Crystal & Space group & Theory & Result \\
\hline
Sc$_{8}$PdCu$_{2}$ & C2/m & DFT-r2SCAN & g(E$_{F}$) 0.60 per eV per atom \\
Pd2PtCu4 & Immm & DFT-r2SCAN & mean interband ε″ (800–2500 nm) 41 \\